1. LiSbTe2 in P-421m, (100) surface, 14.6 Å film: rev-vdW-DF2 (remark: doubtful: it includes the strain energy of another functional's geometry) E$_{surf}$ 0.28 J/m2